Simulation summary

the transition state of the gas-phase ligand exchange WH2Br3 + SiH4 → WH3Br2 + SiH3Br, doublet path | ωB97X-D3(BJ) | interatomic distance R(Si-Br) of the incipient bond 2.40 Å | Mayer's bond order for the nascent silicon-bromine bond 0.77